First-principles data

formula; symmetry; case; functional; remark; result
Cd2HgZnSe3S; Pmm2; -; r²SCAN; -; average electron effective mass 0.08 m_e
SnGeSSe3; P3m1; -; BEEF-vdW; -; E_f -0.23 eV atom⁻¹
Ag2SiS3; Cc; -2% uniaxial strain along [010]; r²SCAN; -; cell volume per atom 21.1 A^3/atom
RbCs₃Se₂; P4̄m2; P = 0.5 GPa; r2SCAN+D3(BJ)-ATM; without LO-TO splitting; top zone-centre optical mode 113 cm⁻¹
Ca2ZnNi2; Immm; +1.6% biaxial strain in the (100) plane; HSE; without LO-TO splitting; top zone-centre optical mode 205 cm⁻¹
TaNbFe; Imma; -; HSE; -; cell volume per atom 15.4 A^3/atom
AuBa₂Sb; P4/mmm; -; AM05; -; lowest q = 0 optical phonon frequency ν_opt (minus sign if imaginary) 30.68 cm⁻¹
Ga₂ZnSe₃S; Cm; -; r2SCAN+D4; -; energy of mixing ΔE_mix (reference states: ZnGa₂Se₄ and ZnGa₂S₄, both in space group I4̄2m) 4.506 meV per atom